At the PET-OMAD-S (machine-learned potential) level, trigonal InGaAlP3 (indium gallium aluminum phosphide) (P3m1, No. 156) shows a shear modulus (Hill average) of 36.59 GPa, a Young's modulus (Hill average) of 94.28 GPa, an elastic constant C11 of 128.9 GPa, an elastic constant C12 of 49.58 GPa, an elastic constant C13 of 41.30 GPa and an elastic constant C33 of 145.8 GPa.